Computed values

We ran LDA + Kubo-Greenwood on PBEsol geometries on randomly placed interstitial C atoms in Rh (space group Fm-3m) (2.9 per 100 lattice sites, atoms at rest, averaged over directions) (remark: not checked against measurements) and found that its residual electrical resistivity is 5.3 uOhm cm and its residual resistivity per unit defect concentration is 1.8 μΩ cm per % of sites.
We ran LDA + Kubo-Greenwood on PBEsol geometries on the amorphous phase of Rh80C20 (melt-quenched, static structure) (remark: the same calculation in r2SCAN missed its lab check on glasses; some light atoms bonded to each other; not fully relaxed; a learned potential made the glass) and found that its residual electrical resistivity is 84.3 uOhm cm.
We ran r²SCAN + Kubo-Greenwood on PBEsol geometries on Ir lattice sites left vacant at random in AlIr (space group Pm-3m) (mean over directions with stationary atoms, defect-to-lattice-site ratio 11.8:100, or 24% of the iridium positions) (remark: not checked against measurements; spin-orbit coupling, which is left out, would probably raise it) and found that its residual electrical resistivity is 130 uOhm cm and its residual resistivity per unit defect concentration is 11 μΩ cm per % of sites.
When a random distribution of C on the N sublattice of NZr (space group Fm-3m) (mean over directions with stationary atoms, defect-to-lattice-site ratio 5.8:100, or 12% of the nitrogen positions) is calculated with r²SCAN + Kubo-Greenwood on PBEsol geometries (remark: not checked against measurements), the residual electrical resistivity is 3.3 uOhm cm and the residual resistivity per unit defect concentration is 0.57 μΩ cm per % of sites.
When a random distribution of Ru on the Rh sublattice of AlRh (space group Pm-3m) (mean over directions with stationary atoms, defect-to-lattice-site ratio 11.8:100, or 24% of the rhodium positions) is calculated with r²SCAN + Kubo-Greenwood on PBEsol geometries (remark: not checked against measurements; over 15% unsure, as the sampled cells differ; the extrapolation to zero broadening is over 20% unsure), the residual electrical resistivity is 8.8 uOhm cm and the residual resistivity per unit defect concentration is 0.75 μΩ cm per % of sites.
We ran r²SCAN + Kubo-Greenwood on PBEsol geometries on a random distribution of Si on the W sublattice of Si2W (space group I4/mmm) (mean over directions with stationary atoms, defect-to-lattice-site ratio 5.8:100, or 17% of the tungsten positions) (remark: not checked against measurements; the host has few or slow carriers, so it may be off severalfold) and found that its residual electrical resistivity is 285 uOhm cm and its residual resistivity per unit defect concentration is 49 μΩ cm per % of sites.
We ran r²SCAN + Kubo-Greenwood on PBEsol geometries on Ni lattice sites left vacant at random in AlNi (space group Pm-3m) (mean over directions with stationary atoms, defect-to-lattice-site ratio 6.1:100, or 12% of the nickel positions) (remark: not checked against measurements) and found that its residual electrical resistivity is 21.3 uOhm cm and its residual resistivity per unit defect concentration is 3.5 μΩ cm per % of sites.
We ran PBEsol + Kubo-Greenwood on Al lattice sites left vacant at random in Al3Nb (space group I4/mmm) (D0₂₂ structure, 3.1 defects per 100 lattice sites, i.e. 4% of the Al sublattice, static lattice, directionally averaged) (remark: not checked against measurements; unreliable and perhaps mostly an artifact, as the method gives even the perfect crystal a sizable resistivity; the host has few or slow carriers, so it may be off severalfold) and found that its residual electrical resistivity is 153 uOhm cm and its residual resistivity per unit defect concentration is 49 μΩ cm per % of sites.
We ran r²SCAN + Kubo-Greenwood on PBEsol geometries on randomly placed O atoms on N sites in Mo2N (space group I41/amd) (6.2 per 100 lattice sites, or 19% of the N sites, atoms at rest, averaged over directions) (remark: not checked against measurements; the perfect host distorts too; even the perfect host changes shape in PBEsol, so it may not keep this structure) and found that its residual electrical resistivity is 51.8 uOhm cm and its residual resistivity per unit defect concentration is 8.3 μΩ cm per % of sites.
We ran LDA + Kubo-Greenwood on PBEsol geometries on randomly located nitrogen interstitial defects (N_i) in Al (space group Fm-3m) (N_defects/N_sites = 12.0/100, static ions, directional average) (remark: not checked against measurements) and found that its residual electrical resistivity is 39.6 uOhm cm and its residual resistivity per unit defect concentration is 3.3 μΩ cm per % of sites.
We ran PBEsol + Kubo-Greenwood on randomly located hydrogen interstitial defects (H_i) in Al2Cu (space group I4/mcm) (N_defects/N_sites = 2.9/100, static ions, directional average) (remark: not checked against measurements; over 15% unsure, as the sampled cells differ) and found that its residual electrical resistivity is 6.5 uOhm cm and its residual resistivity per unit defect concentration is 2.3 μΩ cm per % of sites.
When a random distribution of H on the N sublattice of NTa (space group Fm-3m) (mean over directions with stationary atoms, defect-to-lattice-site ratio 5.8:100, or 12% of the nitrogen positions) is calculated with PBEsol + Kubo-Greenwood (remark: not checked against measurements; may be somewhat high, as the method gives the perfect crystal a resistivity too; the perfect host distorts too; part may come from the host's own distortion), the residual electrical resistivity is 82.7 uOhm cm and the residual resistivity per unit defect concentration is 14 μΩ cm per % of sites.
We ran r²SCAN + Kubo-Greenwood on PBEsol geometries on chemical (antisite) disorder in Al3Sc (space group Pm-3m) (degree of long-range order η = 0.90, 1 for perfect order, 0 for a random alloy, no lattice vibrations, isotropic average) (remark: not checked against measurements) and found that its residual electrical resistivity is 44.2 uOhm cm.
When chemical (antisite) disorder in MoSi2 (space group I4/mmm) (degree of long-range order η = 0.76, 1 for perfect order, 0 for a random alloy, no lattice vibrations, isotropic average) is calculated with PBEsol + Kubo-Greenwood (remark: not checked against measurements; the true value may be far higher, owing to localization; the host has few or slow carriers, so it may be off severalfold; run without spin, though such a defect may be magnetic), the residual electrical resistivity is 399 uOhm cm.
When a random distribution of Si on the Ta sublattice of CTa (space group Fm-3m) (mean over directions with stationary atoms, defect-to-lattice-site ratio 5.8:100, or 12% of the tantalum positions) is calculated with LDA + Kubo-Greenwood on PBEsol geometries (remark: not checked against measurements), the residual electrical resistivity is 54.0 uOhm cm and the residual resistivity per unit defect concentration is 9.4 μΩ cm per % of sites.
We ran PBEsol + Kubo-Greenwood on amorphous Ta54Si36C10 (melt-quenched, atoms at rest) (remark: the same calculation in r2SCAN missed its lab check on glasses; a learned potential made the glass) and found that its residual electrical resistivity is 177 uOhm cm.